According to r2SCAN+rVV10, a bilayer of WSSe (S-W-Se from the bottom) on WSSe (Se-W-S from the bottom) in AbA AbA stacking (under a vertical pressure of 4 GPa, sites lettered from the bottom, anions in capitals) (remark: not checked against measurements) has an energy (enthalpy) difference with respect to the AbA BcB configuration of 201.57 meV per unit cell and an interlayer spacing d (between the facing atomic planes) of 3.321 Å.